Calculated properties

Calculations on the (110) facet of tetragonal SnTi2N3Br [P4/mmm, tetragonal] (film thickness 4.3 Å) with PBEsol yield a surface energy σ of 0.04 J/m2. With PBE, we obtain for the (110) facet of monoclinic CoMnSb4 [P2/m, monoclinic] (film thickness 5.7 Å) (remark: doubtful: it includes the strain energy of another functional's geometry) a surface energy σ of 0.68 J/m2.